Calculated properties

According to r²SCAN, Sc2Ti2N3 [R-3m] has a calculated VBM–CBM gap of 0.00 eV.